amorphous InGaZnO4 of low density (5.24 g/cm³), Zn atom (with a share of the trapped electrons; neighbours O at 1.91 and 2.03 Å; nearest metal Ga at 2.51 Å; 1.72 Å from the defect) at an O vacancy (charge 0; the missing O was bonded to 2 In, 1 Ga and 1 Zn; nearest metals Ga at 1.6 Å, Zn at 1.7 Å, In at 2.5 Å, In at 3.2 Å and Ga at 3.8 Å); r²SCAN ΔSCF (remark: not checked against measurements; a learned potential made the glass); core-electron binding energy shift ΔCEBE of Zn 2p from the Zn mean in the defect-free film 0.16 eV